Simulation summary

PdNi2Ge4 in #166, neutral V_Ge (6-fold site), 28 atoms per supercell by HISS -> DOS within ~0.4 eV of EF 0.271 states/eV per atom
Ca2Ga2O5 in #46 by r2SCAN (remark: doubtful) -> hole effective mass (harmonic mean over directions) 1.023 m₀
Cs2Rb2OBr2 in #139 by vdW-DF-C09 (remark: doubtful: it includes the strain energy of another functional's geometry) -> ΔH_mix relative to Rb4OBr2 (I4/mmm) and Cs4OBr2 (I4/mmm) -31.92 meV per atom
In6NPSb4 in #25 by r2SCAN -> DOS within ~0.4 eV of EF 0.094 states/eV per atom
Pt2Al3 in #164, Ir_Al (11-fold site), sublattice concentration 1/27 by mBEEF -> substitution energy E_sub 2.85 eV
PdCo2Ge2 in P4/mbm by HSE06 -> DOS within ~0.2 eV of EF 0.389 states/eV per atom
MnFe3Ni in R3m by PBEsol (remark: doubtful) -> calculated VBM–CBM gap 0.00 eV
PtPdSi2 in #11, neutral V_Si (site 2 of 2), pure-element reservoirs, 32-atom supercell by r2SCAN -> ΔEf 0.62 eV